{"compound": "KW3Cl9", "space_group": "P-31m", "method": "r2SCAN+U", "modulus of the W atomic spin moment with SO coupling [μB]": 1.52}
{"compound": "CsRb2PuCl5", "space_group": "#71", "method": "r2SCAN+U", "modulus of the Pu atomic spin moment with SO coupling [μB]": 5.22, "total spin mag. moment incl. SO coupling [μB per formula unit]": 5.86}
{"compound": "HgPaF6", "space_group": "Fm-3m", "method": "r²SCAN", "modulus of the Hg atomic spin moment with SO coupling [μB]": 0.34, "total spin mag. moment incl. SO coupling [μB per formula unit]": 1.00}
{"compound": "CsCmO2", "space_group": "#194", "method": "r²SCAN", "magnitude of the Cm spin magnetic moment with spin-orbit coupling [μB]": 6.25}
{"compound": "TiW2Cr", "space_group": "F-43m", "method": "r²SCAN", "modulus of the Cr atomic spin moment with SO coupling [μB]": 1.69}
{"compound": "ReCl2F6", "space_group": "Pc", "method": "r2SCAN+rVV10", "modulus of the Re atomic spin moment with SO coupling [μB]": 0.41, "total spin mag. moment incl. SO coupling [μB per formula unit]": 0.95}
{"compound": "KLi6UO6", "space_group": "#166", "method": "r2SCAN+U", "modulus of the U atomic spin moment with SO coupling [μB]": 0.84, "total spin mag. moment incl. SO coupling [μB per formula unit]": 0.94}
{"compound": "KYPaS4", "space_group": "#74", "method": "r2SCAN+rVV10", "modulus of the Pa atomic spin moment with SO coupling [μB]": 0.85, "total spin mag. moment incl. SO coupling [μB per formula unit]": 0.93}
{"compound": "TlPdPuS3", "space_group": "#63", "method": "r²SCAN", "modulus of the Pd atomic spin moment with SO coupling [μB]": 0.35, "modulus of the Pu atomic spin moment with SO coupling [μB]": 3.84, "modulus of the S atomic spin moment with SO coupling [μB]": 0.15}
{"compound": "KCeTe2", "space_group": "R-3m", "method": "r2SCAN+rVV10", "modulus of the Ce atomic spin moment with SO coupling [μB]": 1.03}
{"compound": "GdIrGe2", "space_group": "#71", "method": "r²SCAN", "modulus of the Gd atomic spin moment with SO coupling [μB]": 7.04}
{"compound": "Na2CeUS4", "space_group": "#10", "method": "r²SCAN", "modulus of the Ce atomic spin moment with SO coupling [μB]": 1.04, "modulus of the U atomic spin moment with SO coupling [μB]": 2.40, "total spin mag. moment incl. SO coupling [μB per formula unit]": 3.88}
{"compound": "TlSrMnCl6", "space_group": "#147", "method": "r2SCAN+U+rVV10", "modulus of the Mn atomic spin moment with SO coupling [μB]": 4.36}
{"compound": "HfTaRu2", "space_group": "#225", "method": "r²SCAN", "modulus of the Ru atomic spin moment with SO coupling [μB]": 0.17, "total spin mag. moment incl. SO coupling [μB per formula unit]": 0.27}